Calculated properties

optB88-vdW//r²SCAN+rVV10 run on bare Ru(0001), reaction C9H22NO3Si* → C9H21NO3Si + H* at a full inhibitor layer of (3-aminopropyl)triethoxysilane (bound by APTES → SiC9H22NO3* + ½ H2; 1.3 per nm²), 1.57 nm² cell (remark: r2SCAN+rVV10 missed its lab check on layers' densities and losses) finished: activation barrier = 0.59 eV, reaction energy (to the adsorbed products) = -0.22 eV, reaction energy (to the separated products) = 2.98 eV, desorption energy of the gaseous product = 3.20 eV
transition-state theory on optB88-vdW//r²SCAN+rVV10 run on bare W(110), HfCl4 adsorbed on a full inhibitor layer of aniline (bound by aniline → C6H6N* + ½ H2; 2.7 per nm²), 1.48 nm² cell, gas at 10 Pa (remark: not checked against measurements; with estimated vibrations) finished: log10 of the equilibrium fractional coverage by the intact molecule, ignoring reactions (250 °C) = -7.6
rev-vdW-DF2//r²SCAN+rVV10 run on bare TiN(100) surface, Mo(CO)6 adsorbed on a full inhibitor layer of benzotriazole (bound by benzotriazole → C6H4N3* + ½ H2; 5.0 per nm²), less one molecule per cell,, slab cell with a surface area of 1.78 nm² (remark: not checked against measurements) finished: molecular adsorption energy (negative if bound) = -0.31 eV
rev-vdW-DF2//r²SCAN+rVV10 run on clean (111) facet of Cu, reaction Ta(NMe2)5 → Ta(NMe2)4* + NMe2* (Ta(NMe2)5 = pentakis(dimethylamido)tantalum) at a full inhibitor layer of aniline (bound by aniline → C6H6N* + ½ H2; 5.4 per nm²), slab cell with a surface area of 1.48 nm² (remark: not checked against measurements; a product has no bond to the surface, and might desorb; a surface atom is drawn up, over an unknown barrier) finished: reaction energy (from the separated reactants to the adsorbed products) = 1.76 eV
ωB97M-V//r²SCAN+rVV10 run on (0001) facet of hexagonal La2O3 bearing 10.0 hydroxyl (OH) groups per square nanometer, Mo(CO)6 adsorbed, slab cell with a surface area of 1.20 nm² (remark: not checked against measurements; a lower, reacted state exists; the slab has a lower form; the surface has many forms, and lower ones may exist) finished: molecular adsorption energy (negative if bound) = -0.54 eV
transition-state theory on rev-vdW-DF2//r²SCAN+rVV10 run on amorphous WO3 with 4.1 OH per nm² (a model of tungsten's native oxide), carrying the product of O-H* + Ru(EtCp)(dmpd) → O-Ru(EtCp)* + Hdmpd, reaction Ru(EtCp)* + H2 → RuH(EtCp)* + H* (with that H on an atom that held the fragment), supercell area 1.46 nm², p_gas = 10 Pa (remark: not checked against measurements; one patch of a glass that a learned potential made; the adsorbed and transition states count from slightly different forms of the surface; the precursor's own reaction is doubtful; the reference surface relaxed to a lower form) finished: log10 of the rate constant of the reaction from the adsorbed state in s⁻¹ (250 °C) = 1.9
r²SCAN+rVV10 run on non-crystalline Si3N4 with 4.3 surface NH2 and 4.3 surface NH per square nanometer, reaction N-[C6H12BO2]* + HfCl4 → N-HfCl3* + [C6H12BO2]Cl at a full inhibitor layer of pinacolborane (bound by HBpin + H* → BC6H12O2* + H2; 1.7 per nm²), slab cell with a surface area of 1.16 nm² (remark: an unconfirmed saddle; one patch of a glass that a learned potential made; the slab has a lower form) finished: reacting B-Cl distance at the transition state = 1.85 Å, reacting Hf-N distance at the transition state = 2.13 Å, reacting B-N distance at the transition state = 2.28 Å, reacting Hf-Cl distance at the transition state = 3.78 Å
transition-state theory on r²SCAN+rVV10 run on OH-terminated amorphous Al2O3 (7.2 OH nm⁻²), trimethylindium adsorbed on a full inhibitor layer of aniline (bound by aniline + OH* → C6H6N* + H2O; 4.5 per nm²), slab cell with a surface area of 1.11 nm² (remark: not checked against measurements; one patch of a glass that a learned potential made; the slab has a lower form; with estimated vibrations) finished: Arrhenius activation energy of molecular desorption (250 °C) = 0.41 eV, log10 of the prefactor of molecular desorption in s⁻¹ (250 °C) = 16.3, log10 of the rate constant of molecular desorption in s⁻¹ (150 °C) = 11.4, log10 of the rate constant of molecular desorption in s⁻¹ (250 °C) = 12.4, log10 of the rate constant of molecular desorption in s⁻¹ (350 °C) = 13.0
transition-state theory on optB88-vdW//r²SCAN+rVV10 run on w-CoO(0001) with a bridging OH density of 5.7 × 10¹⁴ cm⁻² (Co native oxide model), reaction C3H9OSi* + H* → C3H10OSi at a full inhibitor layer of (dimethylamino)trimethylsilane (bound by SiMe3(NMe2) + H* → SiC3H9* + C2H7N; 2.8 per nm²), slab cell with a surface area of 1.40 nm² (remark: r2SCAN+rVV10 missed its lab check on layers' densities and losses; the saddle may be that of another motion; this method nearly closes the oxide's gap) finished: log10 of the net rate per site in s⁻¹, ignoring competing reactions (150 °C) = -5.3, log10 of the net rate per site in s⁻¹, ignoring competing reactions (250 °C) = -0.7, log10 of the net rate per site in s⁻¹, ignoring competing reactions (350 °C) = 2.3, log10 of the net rate per site in s⁻¹, ignoring competing reactions (450 °C) = 4.5
transition-state theory on r²SCAN+rVV10 run on methylated amorphous SiO2 (a model of SiOCH), with 2.8 Si-CH3 and 1.4 OH per nm², reaction O-[C3H9Si]* + Ni(dmap)2 → O-Ni(dmap)* + [C3H9Si]dmap (Ni(dmap)2 = bis(1-dimethylamino-2-propoxo)nickel) at a full inhibitor layer of (dimethylamino)trimethylsilane (bound by SiMe3(NMe2) + H* → SiC3H9* + C2H7N; 0.7 per nm²), 1.45 nm² cell, gas at 10 Pa (remark: not checked against measurements; an unconfirmed saddle; one patch of a glass that a learned potential made; the separated products may be too high; the slab may have a lower form; with estimated vibrations) finished: log10 of the net rate per site in s⁻¹, ignoring competing reactions (150 °C) = -17.9, log10 of the net rate per site in s⁻¹, ignoring competing reactions (250 °C) = -14.7, log10 of the net rate per site in s⁻¹, ignoring competing reactions (350 °C) = -12.6
transition-state theory on HSE06-D3(BJ)//r²SCAN+rVV10 run on OH-terminated amorphous HfO2 (6.7 OH nm⁻²), reaction O-H* + Y(MeCp)3 → O-Y(MeCp)2* + MeCpH (Y(MeCp)3 = tris(methylcyclopentadienyl)yttrium) at a full inhibitor layer of (dimethylamino)trimethylsilane (bound by SiMe3(NMe2) + H* → SiC3H9* + C2H7N; 2.5 per nm²), less one molecule per cell,, supercell area 1.19 nm², p_gas = 10 Pa (remark: not checked against measurements; one patch of a glass that a learned potential made; with estimated vibrations) finished: Arrhenius activation energy of the reaction from the adsorbed state (250 °C) = 1.23 eV, log10 of the rate constant of the reaction from the adsorbed state in s⁻¹ (250 °C) = -1.1, log10 of the reverse rate constant in s⁻¹ (250 °C) = 7.0, log10 of the reaction probability per collision (250 °C) = -8.4
transition-state theory on optB88-vdW//r²SCAN+rVV10 run on clean (110) facet of Mo, reaction Mo(cht)(CO)3 → Mo(cht)(CO)2* + CO* (Mo(cht)(CO)3 = tricarbonyl(cycloheptatriene)molybdenum) at a full inhibitor layer of acetic acid (bound by AcOH → C2H3O* + O* + ½ H2; 3.9 per nm²), supercell area 1.54 nm², p_gas = 10 Pa (remark: not checked against measurements; a spectator ligand has slipped on or left its metal; a structure isn't fully relaxed; from a constrained structure, not a true saddle; the top may be a constrained point on the way into the layer; with estimated vibrations) finished: log10 of the reverse rate constant in s⁻¹ (250 °C) = 2.7
transition-state theory on rev-vdW-DF2//r²SCAN+rVV10 run on Cu2O(100) with 5.6 bridging OH per nm² (a model of copper's native oxide), carrying the product of O-H* + Ru(EtCp)(NC4H4) → O-Ru(EtCp)* + pyrrole, reaction Ru(EtCp)* + H2 → RuH(EtCp)* + H* (with that H on an atom that held the fragment), supercell area 1.43 nm², p_gas = 10 Pa (remark: not checked against measurements; a lower path may exist; the precursor's own reaction is doubtful; the product can fall back, so it assumes a further step that takes 1 s; with estimated vibrations) finished: log10 of the net rate per site in s⁻¹, ignoring competing reactions (150 °C) = -18.9, log10 of the net rate per site in s⁻¹, ignoring competing reactions (250 °C) = -17.2, log10 of the net rate per site in s⁻¹, ignoring competing reactions (350 °C) = -16.1, log10 of the net rate per site in s⁻¹, ignoring competing reactions (450 °C) = -15.3
r²SCAN+rVV10 run on bare NiSi(010) slab cut from the Pnma cell with b as its shortest edge, MoCl5 adsorbed on a full inhibitor layer of butanethiol (bound by BuSH → C4H9S* + H*; 4.4 per nm²), less one molecule per cell,, slab cell with a surface area of 1.13 nm² (remark: the reference layer relaxed to a lower form; the slab has a lower form) finished: shortest distance from the molecule's Mo to an inhibitor's S = 2.69 Å, shortest distance from the molecule's Mo to an inhibitor's H = 1.92 Å, shortest distance from the molecule's Cl to the surface's Ni = 2.29 Å, height of the precursor's Mo above the undisturbed layer's top heavy atom = -2.1 Å, net Bader charge of the adsorbed molecule = -1.12 e
rev-vdW-DF2//r²SCAN+rVV10 run on hydroxylated wurtzite ZnO(0001) (5.6 bridging OH/nm²), reaction Ru(tmm)(CO)3 → Ru(tmm)(CO)2* + CO (Ru(tmm)(CO)3 = tricarbonyl(trimethylenemethane)ruthenium) at a full inhibitor layer of (dimethylamino)trimethylsilane (bound by SiMe3(NMe2) + H* → SiC3H9* + C2H7N; 2.8 per nm²), slab cell with a surface area of 1.44 nm² (remark: not checked against measurements; a structure isn't fully relaxed; from a constrained structure, not a true saddle; the polar slab has an unscreened field) finished: transition-state energy (relative to the separated reactants) = 3.35 eV, activation barrier (from the adsorbed state) = 3.68 eV, shift of the transition-state energy by the inhibitor (inhibited less uninhibited surface, each at its best site) = 2.55 eV
transition-state theory on rev-vdW-DF2//r²SCAN+rVV10 run on germanium (100) surface, 2×1 dimer reconstruction, with one hydrogen atom on each dimer atom, reaction Ge-H* + MoO2Cl2 → Ge-MoO2Cl* + HCl, supercell area 1.28 nm², p_gas = 10 Pa (remark: this method missed its lab check on sticking probabilities; with estimated vibrations) finished: log10 of the rate constant of the reaction from the adsorbed state in s⁻¹ (250 °C) = 3.2
RPBE//r²SCAN+rVV10 run on disordered RuO2 layer on Ru(0001), with 3.8 OH per nm² (a model of ruthenium's native oxide), carrying the product of O-H* + MoOF4 → O-MoOF3* + HF, H2 adsorbed, 1.57 nm² cell (remark: not checked against measurements; its electronic state is in doubt; one patch of a glass that a learned potential made) finished: molecular adsorption energy (negative if bound) = 0.12 eV
transition-state theory on optB88-vdW//r²SCAN+rVV10 run on bare C54-TiSi2(001), MoO2Cl2 adsorbed on a full inhibitor layer of bis(dimethylamino)dimethylsilane (bound by SiMe2(NMe2)2 → SiC4H12N* + C2H6N*; 1.3 per nm²), 1.57 nm² cell (remark: not checked against measurements; the slab has a lower form; with estimated vibrations) finished: Arrhenius activation energy of molecular desorption (400 °C) = 4.50 eV, log10 of the rate constant of molecular desorption in s⁻¹ (250 °C) = -25.5, log10 of the rate constant of molecular desorption in s⁻¹ (400 °C) = -15.8, log10 of the rate constant of molecular desorption in s⁻¹ (550 °C) = -9.7
optB88-vdW//r²SCAN+rVV10 run on clean β-Mo2N-type tetragonal W2N(001), reaction Ru(EtCp)2 → C14H17Ru* + H* (by C-H scission, on the surface's metal atoms; Ru(EtCp)2 = bis(ethylcyclopentadienyl)ruthenium), slab cell with a surface area of 1.46 nm² (remark: not checked against measurements; its electronic state is in doubt; the slab has a lower form) finished: reaction energy (from the separated reactants to the adsorbed products, with the surface annealed) = -4.06 eV
r²SCAN+rVV10 run on hydroxylated monoclinic ZrO2(-111), with 4.5 bridging OH per nm², tetrakis(dimethylamido)zirconium adsorbed on a full inhibitor layer of acetic acid (bound by AcOH + OH* → C2H3O2* + H2O; 4.5 per nm²), 1.33 nm² cell (remark: not checked against measurements) finished: molecular adsorption energy (negative if bound) = -1.02 eV
transition-state theory on HSE06-D3(BJ)//r²SCAN+rVV10 run on silicon (100) surface, 2×1 dimer reconstruction, with one chlorine atom on each dimer atom, Si3H8 adsorbed, supercell area 1.18 nm², p_gas = 10 Pa (remark: not checked against measurements) finished: log10 of the equilibrium fractional coverage by the intact molecule, ignoring reactions (250 °C) = -8.8
rev-vdW-DF2//r²SCAN+rVV10 run on distorted cubic TaN(100), bare, reaction Mo(C6H6)2 → C12H11Mo* + H* (by C-H scission, on the surface's metal atoms), slab cell with a surface area of 1.54 nm² (remark: r2SCAN+rVV10 missed its lab check on barriers; a structure isn't fully relaxed; its electronic state is in doubt; the ideal slab's distortion is peculiar to this cell; the saddle may be that of another motion) finished: transition-state energy (relative to the separated reactants) = 0.74 eV
HSE06-D3(BJ)//r²SCAN+rVV10 run on Si0.5Ge0.5(100)-(2×1), with one H on each dimer atom, reaction Si-H* + MoOCl4 → Si-(MoOCl4·H)*, 1.22 nm² cell (remark: not checked against measurements; one random arrangement of the alloy) finished: reaction energy (from the separated reactants to the adsorbed products) = -0.79 eV
optB88-vdW//r²SCAN+rVV10 run on clean (111) facet of Ir, reaction Ru(tmm)(CO)3 → C7H5O3Ru* + H* (by C-H scission; Ru(tmm)(CO)3 = tricarbonyl(trimethylenemethane)ruthenium) at a full inhibitor layer of (dimethylamino)trimethylsilane (bound by SiMe3(NMe2) → SiC5H14N* + ½ H2; 1.9 per nm²), less one molecule per cell,, slab cell with a surface area of 1.59 nm² (remark: not checked against measurements; other bonds change too) finished: transition-state energy (relative to the separated reactants) = -3.04 eV, shift of the transition-state energy by the inhibitor (inhibited less uninhibited surface, each at its best site) = -0.95 eV, reaction energy (from the separated reactants to the adsorbed products) = -3.46 eV
transition-state theory on rev-vdW-DF2//r²SCAN+rVV10 run on a-MoO3 with 4.1 OH/nm² (Mo native oxide model), reaction C4H12NSi* + H2 → C4H13NSi + H* at a full inhibitor layer of bis(dimethylamino)dimethylsilane (bound by SiMe2(NMe2)2 + H* → SiC4H12N* + C2H7N; 2.0 per nm²), supercell area 1.46 nm², p_gas = 10 Pa (remark: r2SCAN+rVV10 missed its lab check on layers' densities and losses; from a constrained structure, not a true saddle; one patch of a glass that a learned potential made; with estimated vibrations) finished: log10 of the net rate per site in s⁻¹, ignoring competing reactions (150 °C) = -16.3, log10 of the net rate per site in s⁻¹, ignoring competing reactions (250 °C) = -12.4, log10 of the net rate per site in s⁻¹, ignoring competing reactions (350 °C) = -9.8, log10 of the net rate per site in s⁻¹, ignoring competing reactions (450 °C) = -7.9